Simulation summary

- BiAl₃O₆ in C2/m: r²SCAN+rVV10 net magnetic moment 0.00 μB/atom
- Hf2Mn3Al in R-3m: r2SCAN gain of a spin spiral over the lowest collinear order 0.0 meV per magnetic atom, twist of the spin spiral 0 ° per nm, angle from collinear of the spiral's nearest spins that turn 0.00 °
- Rb₁₂AlGe₄NbS₁₈ in Cm: r²SCAN+rVV10 density 3.07 g/cm³, cohesive energy 3.77 eV/atom
- Ti₃BC in Cmcm: r2SCAN formation energy -0.73 eV/atom
- LaNi₂NO₅ in P1̄: r²SCAN+U density 5.27 g/cm³, energy above competing phases 74 meV/atom, states at Fermi level 0.08 per eV per atom
- Cs₂Au₂CdBi₂ in Ibam: r2SCAN formation energy -0.38 eV/atom
- Al₂MoO₅ in C2/m: r2SCAN volume 10.9 Å³/atom
- Ba₂NiCoN₂ in C2/m, double counting: fixed, bands: pbesol, kelvin: 600: PBEsol+DMFT at 600 K with a fixed double counting, paramagnetic paramagnet's gap by DMFT 0.0 eV, mass enhancement by DMFT 3.60, electronic heat capacity coefficient γ by DMFT, per formula unit 72.2 mJ/(mol K²), paramagnet's largest lasting local moment along one axis by DMFT 1.36 μB, largest instantaneous local moment along one axis by DMFT 1.80 μB
- Cu₅AlO₄ in P1: r2SCAN largest atomic moment 0.58 μB, magnetisation 0.00 T, size of the spin polarisation at Fermi level 0.00 %, lead of parallel spins over the best other order -35 meV per magnetic atom
- RbScS₂ in R3̄m: r²SCAN+rVV10 computed band gap 2.08 eV
- BeMn₃O₄ in I4̄2m: r²SCAN+U shear modulus 46 GPa, Young's modulus 124 GPa
- Ga₆S₁₁ in P1, no spin: r²SCAN+rVV10 volume 22.2 Å³/atom
- CaSeO4 in Cmce: r2SCAN net magnetic moment 0.00 μB/atom
- Ni₃In₂O₆ in C2/m: r²SCAN+U computed band gap 1.98 eV
- LiCaFeN₂ in P3m1: r2SCAN bulk modulus 120 GPa
- CuZnV2O6 in P1: r²SCAN+U computed least direct gap 0.55 eV
- FeAuSi₂ in R3̄m: r2SCAN volume 14.7 Å³/atom
- Co3ZrO5 in P21/m: r²SCAN+U net magnetic moment 0.00 μB/atom
- MgZrTe₃ in P2₁/m: r²SCAN+rVV10 volume 29.3 Å³/atom
- Sr2CoRh in P2/m: r2SCAN net magnetic moment 0.00 μB/atom
- ZnSn₂As₂ in I4₁/amd: r²SCAN+rVV10 shear modulus 28 GPa, Young's modulus 73 GPa
- Ba₆AuScHf₂Ti₂O₁₈ in Immm: r2SCAN formation energy -3.12 eV/atom
- Y₂Sc₂ZrP₃ in Imm2: r²SCAN+rVV10 largest atomic moment 0.55 μB, magnetisation 0.00 T, size of the spin polarisation at Fermi level 0.00 %
- BeAlVO₄ in Pnma, double counting: following, bands: pbesol, kelvin: 600: PBEsol+DMFT at 600 K, paramagnetic gap of the paramagnet by DMFT 1.5 eV, paramagnet's largest lasting local moment along one axis by DMFT 1.98 μB, largest instantaneous local moment along one axis by DMFT 2.15 μB